With r2SCAN, we obtain for SiC [P3m1, #156] (+3% (10-10) biaxial strain) an orientationally averaged effective hole mass (harmonic average) of 0.540 mₑ. As measured, unstrained SiC (6H, P63mc) has a hole mass of 1 m_e.

With PBE, we obtain for Ga2O3 [Pbcn, #60] a mass per unit volume of 6.324 g/cm³, an average nearest-neighbour interatomic distance of 1.965 Å, a cell parameter a of 7.465 Å, a cell length b of 5.079 Å, a c-axis length of 5.192 Å and a Ga-site bond length averaged over the 6 nearest neighbours of 2.040 Å. In experiments on Ga2O3 (α, R-3c), the density is 6.48 g/cm³ (293 K).

With PBE, we obtain for BaMgSe2 [R-3m, #166] an elastic stiffness coefficient c13 of 30.87 GPa, an elastic stiffness coefficient c33 of 80.50 GPa and an elastic stiffness coefficient c44 of 25.97 GPa.

Calculations on antifluorite Rb2Se with CHGNet 0.3.0 (machine-learned potential) yield an aggregate compressional wave velocity VP of 2.994 km/s, a polycrystalline transverse sound velocity of 1.530 km/s and a θD^el of 144.2 K.

Calculations on GeSi3 [Cm] (+2% uniaxial strain along [001]) with PBE yield a cell volume per atom of 23.2 Å3/atom.

With LDA, we obtain for Mn6InGaC2 [Fm-3m] (no spin) (remark: doubtful: it includes the strain energy of another functional's geometry) a ΔE vs. FM start of 85.59 meV per Mn atom.

With PBEsol+D3(BJ), we obtain for Cd3SeTe2 [Imm2] (+2.25% biaxial strain in the (001) plane) an electron band mass of 0.05 mₑ.

Calculations on HfZr2TiO8 [Cmmm] (-3% biaxial strain in the (001) plane, other dimensions held) with PBE (remark: without LO-TO splitting) yield a maximum zone-center phonon frequency (no LO-TO splitting) of 840 cm-1.

With PBEsol, we obtain for Ga5AlP6 [Pm, #6] (+3% (001) biaxial strain) an orientationally averaged effective hole mass (harmonic average) of 0.222 mₑ, a strain energy of 20.30 meV/atom and an average in-plane stress (σxx + σyy)/2 (tensile > 0) of 5.233 GPa.

Calculations on Mn2AlAs3 [P-6m2, #187] (at a pressure of 9 GPa) with PBEsol yield a volume change of -13.05 %.

With PBEsol, we obtain for CaMn2Sb2 [P-3m1] (-1.6% biaxial strain in the (0001) plane) a cell volume per atom of 23.8 Å3/atom.

With PET-OMat-S (machine-learned potential), we obtain for MnFe6Co [P4/mmm, #123] a cell volume per atom of 11.3 Å3/atom.